First-principles data

- o-hafnium oxide in #29, Si_{Hf}-V_{O} associate, charge -1, spin 1/2, on the O site with 3 Hf at a mean 2.10 Å, about C1 symmetry, nucleus: O with 3 Hf at 2.05 to 2.11 Å, 3.01 Å from the atom with the most spin: DD-PBE0 on HSE06 geometries (remark: the electron may be partly the host's own) isotropic part of the ¹⁷O hyperfine tensor -10.6 MHz, electron–nuclear dipolar coupling constant T for ¹⁷O (A∥ = A_iso + 2T) -1.49 MHz, ¹⁷O nuclear quadrupole coupling e²Qq/h 1.66 MHz, site spin magnetisation (Voronoi-cell integration) 0.022 electrons